dried amorphous SiO2, with strained, exposed Si and 1.4 free OH per nm², reaction O-H* + GeH4 → O-GeH3* + H2, 1.45 nm² cell
functional: r2SCAN+rVV10
remark: this method missed its lab check on barriers; one patch of a glass that a learned potential made; the slab has a lower form
activation barrier (from the adsorbed state): 1.91 eV
transition-state energy (relative to the separated reactants): 1.60 eV